Crystal	Case	Theory	Remark	Smallest Wiberg bond order of the Ru–O bonds to the ligand	WBI_max(Ru–O_ligand)	Lowest Wiberg index between ruthenium and an aqua ligand	Ru–H₂O Wiberg bond order (highest value)
aqueous [Ru(HO2)3(H2O)3]⁺	distorted octahedral, singlet, ligand bound by 3 O, protonated at O ×3; ligand, in any protonation state: peroxide	ωB97M-V/SMD//B3LYP-D4 with no outer waters	a structure keeps a stray imaginary mode	0.76	0.87	0.21	0.32